Crystal  Space group  Case  Functional  Remark  Formation energy relative to that of interstitial C next to a vacancy of Al [eV]
Cu3Al  Pmmn  C at a vacancy of Cu near Cu on Al's site, with the a axis shorter than b  GGA-PBEsol  not checked against measurements  -0.29